Relaxed structures from a DFT study of a single Al adatom on Al(111) with W in a quarter of its top layer

They can include metastable forms and reference structures, such as a clean host or a free molecule. Learned potentials proposed many of the starting structures, and made any amorphous part.

A clean slab (Al60W4), relaxed in r2SCAN+rVV10 with the first 32 atoms held:
64
Lattice="11.284 0 0 5.642 9.7722 0 0 0 22.4" pbc="T T F"
Al 1.411 0.814 2
Al 4.232 0.814 2
Al 7.053 0.814 2
Al 9.874 0.814 2
Al 2.821 3.257 2
Al 5.642 3.257 2
Al 8.463 3.257 2
Al 11.284 3.257 2
Al 4.232 5.701 2
Al 7.053 5.701 2
Al 9.874 5.701 2
Al 12.695 5.701 2
Al 5.642 8.144 2
Al 8.463 8.144 2
Al 11.284 8.144 2
Al 14.105 8.144 2
Al 2.821 1.629 4.303
Al 5.642 1.629 4.303
Al 8.463 1.629 4.303
Al 11.284 1.629 4.303
Al 4.232 4.072 4.303
Al 7.053 4.072 4.303
Al 9.874 4.072 4.303
Al 12.695 4.072 4.303
Al 5.642 6.515 4.303
Al 8.463 6.515 4.303
Al 11.284 6.515 4.303
Al 14.105 6.515 4.303
Al 7.053 8.958 4.303
Al 9.874 8.958 4.303
Al 12.695 8.958 4.303
Al 15.515 8.958 4.303
Al 4.231 2.443 6.546
Al 9.873 2.443 6.546
Al 7.053 7.329 6.546
Al 12.695 7.329 6.546
Al 7.053 2.453 6.585
Al 12.695 2.453 6.585
Al 5.651 4.881 6.585
Al 8.454 4.881 6.585
Al 11.293 4.881 6.585
Al 14.096 4.881 6.585
Al 9.874 7.34 6.585
Al 15.516 7.34 6.585
Al 8.472 9.767 6.585
Al 11.275 9.767 6.585
Al 14.114 9.767 6.585
Al 16.917 9.767 6.585
W 1.411 0.814 8.651
W 7.053 0.814 8.651
W 4.232 5.701 8.651
W 9.874 5.701 8.651
Al 4.231 0.823 8.946
Al 9.873 0.823 8.946
Al 2.828 3.253 8.946
Al 5.635 3.253 8.946
Al 8.47 3.253 8.946
Al 11.277 3.253 8.946
Al 7.053 5.709 8.946
Al 12.695 5.709 8.946
Al 5.649 8.139 8.946
Al 8.456 8.139 8.946
Al 11.291 8.139 8.946
Al 14.098 8.139 8.946

A clean slab (Al60W4), relaxed in PBEsol with the first 32 atoms held:
64
Lattice="11.3542 0 0 5.6771 9.833 0 0 0 22.5393" pbc="T T F"
Al 1.419 0.819 2.012
Al 4.258 0.819 2.012
Al 7.096 0.819 2.012
Al 9.935 0.819 2.012
Al 2.839 3.278 2.012
Al 5.677 3.278 2.012
Al 8.516 3.278 2.012
Al 11.354 3.278 2.012
Al 4.258 5.736 2.012
Al 7.096 5.736 2.012
Al 9.935 5.736 2.012
Al 12.774 5.736 2.012
Al 5.677 8.194 2.012
Al 8.516 8.194 2.012
Al 11.354 8.194 2.012
Al 14.193 8.194 2.012
Al 2.838 1.639 4.33
Al 5.677 1.639 4.33
Al 8.516 1.639 4.33
Al 11.354 1.639 4.33
Al 4.258 4.097 4.33
Al 7.096 4.097 4.33
Al 9.935 4.097 4.33
Al 12.774 4.097 4.33
Al 5.677 6.555 4.33
Al 8.516 6.555 4.33
Al 11.354 6.555 4.33
Al 14.193 6.555 4.33
Al 7.096 9.014 4.33
Al 9.935 9.014 4.33
Al 12.774 9.014 4.33
Al 15.612 9.014 4.33
Al 4.258 2.458 6.572
Al 7.096 2.467 6.62
Al 9.935 2.458 6.572
Al 12.774 2.467 6.62
Al 5.685 4.912 6.62
Al 8.508 4.912 6.62
Al 11.362 4.912 6.62
Al 14.185 4.912 6.62
Al 7.096 7.375 6.572
Al 9.935 7.384 6.62
Al 12.774 7.375 6.572
Al 15.612 7.384 6.62
Al 8.524 9.829 6.62
Al 11.346 9.829 6.62
Al 14.201 9.829 6.62
Al 17.023 9.829 6.62
W 1.419 0.819 8.683
W 7.096 0.819 8.683
W 4.258 5.736 8.683
W 9.935 5.736 8.683
Al 4.258 0.831 8.98
Al 9.935 0.831 8.98
Al 2.849 3.272 8.98
Al 5.667 3.272 8.98
Al 8.526 3.272 8.98
Al 11.344 3.272 8.98
Al 7.096 5.747 8.98
Al 12.774 5.747 8.98
Al 5.687 8.188 8.98
Al 8.506 8.188 8.98
Al 11.364 8.188 8.98
Al 14.183 8.188 8.98

A clean slab (Al60W4), relaxed in RPBE with the first 32 atoms held:
64
Lattice="11.4993 0 0 5.7497 9.9587 0 0 0 22.8274" pbc="T T F"
Al 1.437 0.83 2.038
Al 4.312 0.83 2.038
Al 7.187 0.83 2.038
Al 10.062 0.83 2.038
Al 2.875 3.32 2.038
Al 5.75 3.32 2.038
Al 8.625 3.32 2.038
Al 11.499 3.32 2.038
Al 4.312 5.809 2.038
Al 7.187 5.809 2.038
Al 10.062 5.809 2.038
Al 12.937 5.809 2.038
Al 5.75 8.299 2.038
Al 8.624 8.299 2.038
Al 11.499 8.299 2.038
Al 14.374 8.299 2.038
Al 2.875 1.66 4.385
Al 5.75 1.66 4.385
Al 8.625 1.66 4.385
Al 11.499 1.66 4.385
Al 4.312 4.149 4.385
Al 7.187 4.149 4.385
Al 10.062 4.149 4.385
Al 12.937 4.149 4.385
Al 5.75 6.639 4.385
Al 8.624 6.639 4.385
Al 11.499 6.639 4.385
Al 14.374 6.639 4.385
Al 7.187 9.129 4.385
Al 10.062 9.129 4.385
Al 12.937 9.129 4.385
Al 15.812 9.129 4.385
Al 4.312 2.49 6.645
Al 10.062 2.49 6.645
Al 7.187 7.469 6.645
Al 12.937 7.469 6.645
Al 7.187 2.497 6.702
Al 12.937 2.497 6.702
Al 5.756 4.976 6.702
Al 8.618 4.976 6.702
Al 11.505 4.976 6.702
Al 14.368 4.976 6.702
Al 10.062 7.476 6.702
Al 15.812 7.476 6.702
Al 8.63 9.955 6.702
Al 11.493 9.955 6.702
Al 14.38 9.955 6.702
Al 17.243 9.955 6.702
W 1.437 0.83 8.799
W 7.187 0.83 8.799
W 4.312 5.809 8.799
W 10.062 5.809 8.799
Al 4.312 0.844 9.081
Al 10.062 0.844 9.081
Al 2.887 3.312 9.081
Al 5.737 3.312 9.081
Al 8.637 3.312 9.081
Al 11.487 3.312 9.081
Al 7.187 5.824 9.081
Al 12.937 5.824 9.081
Al 5.762 8.292 9.081
Al 8.612 8.292 9.081
Al 11.512 8.292 9.081
Al 14.362 8.292 9.081
